Q: What does rev-vdW-DF2 give for Ru(chd)(CO)3 adsorbed on Al-terminated RuAl(100) (chd: 1,3-cyclohexadiene) (remark: an adsorbed state has a lower form, perhaps behind a barrier)?
A: The shortest bond from adsorbate C to surface Al is 2.06 Å, the shortest bond from adsorbate O to surface Al is 1.92 Å, the longest Ru-C bond length within the adsorbate is 2.25 Å, the longest C-C bond length within the adsorbate is 1.53 Å and the longest C-O bond length within the adsorbate is 1.29 Å.

Task: estimate the rev-vdW-DF2 result for surface-bound CHCHCCH on aluminum-terminated θ-CuAl2(001).
Answer: shortest bond from adsorbate C to surface Al 1.98 Å, longest C-H bond length within the adsorbate 1.11 Å and longest C-C bond length within the adsorbate 1.47 Å